Simulation summary

crystal; symmetry; system; functional; result
antiperovskite Ni3InN; -; keeping the Ni3CdN lattice; PBEsol; "DOS near EF (about ±0.2 eV) 0.350 states/eV per atom; largest local magnetic moment (spin contribution) 0.000 μB; direction-averaged Drude plasma frequency 2.975 eV; mean ρ0 × λ over crystal directions 19.80 10⁻¹⁶ Ω m²"
ZrTiSi4; F222; -; r2SCAN; "DOS near EF (about ±0.2 eV) 0.329 states/eV per atom; direction-averaged Drude plasma frequency 5.420 eV; mean ρ0 × λ over crystal directions 12.42 10⁻¹⁶ Ω m²"